Simulation summary

amorphous InGaZnO_x (In/Ga/Zn molar ratio 1/2/1), In atom (with a share of the trapped electrons; neighbours O at 2.08, 2.19, 2.31 and 2.38 Å; nearest metal Ga at 2.71 Å; 3.11 Å from the defect) at an O vacancy holding one H (charge -1; as H on metal; the missing O was bonded to 1 In and 2 Ga; nearest metals Ga at 1.9 Å, In at 2.0 Å, Ga at 2.5 Å, Zn at 2.7 Å and In at 3.1 Å) / LAK on r²SCAN geometries (remark: such values missed their lab check, which had only other elements; a learned potential made the glass; metals trap two of the electrons, and in HSE06 such forms are almost never as stable as charge +1; includes a lasting rearrangement of the glass) / quadrupole coupling C_Q of ¹¹⁵In: -328 MHz / field-gradient asymmetry η: 0.47